Formula, Symmetry, Case, Theory, Phonon frequency below which 50% of the heat is carried [cm-1], Phonon frequency below which 90% of the heat is carried [cm-1]
ilmenite-type TiSnO3, R-3, at 300 K, r2SCAN+rVV10, 44, 99